DFT results

Cd2SeTe (Pmc21), (110) surface, 11.5 Å film / DFT-LDA / electron affinity (EA): 4.6 eV
KO (Cmce), (110) surface, 4.8 Å film / HISS / electron affinity (EA): 0.6 eV
(11-20)-oriented Hg3MgS3Se surface (R3m, rhombohedral), 6.3 Å film / HSE06 hybrid DFT / electron affinity (EA): 4.1 eV
(110)-oriented Cl6HgK2Mn surface (P-1, triclinic), 14.4 Å film / r2SCAN meta-GGA (remark: not the ground state) / electron affinity (EA): 4.1 eV
(110)-oriented CuS2Sb surface (C2/c, monoclinic), 9.8 Å film / SOGGA / electron affinity (EA): 4.5 eV [expt.: CuS2Sb (phase not stated): electron affinity = 3.43 eV (measured ionisation energy minus 300 K indirect gap, XPS and optical absorption)]
(100)-oriented Cd2Hg3Te5 surface (Imm2, orthorhombic), 6.9 Å film / PBEsol+D3 / electron affinity (EA): 3.7 eV
ScMoO4F (C2/m), (110) surface, 10.5 Å film / HSE06 hybrid DFT / electron affinity (EA): 4.6 eV
(11-20)-oriented AsTe2Tl surface (R3m, rhombohedral), 6.2 Å film / HSE03 / electron affinity (EA): 4.0 eV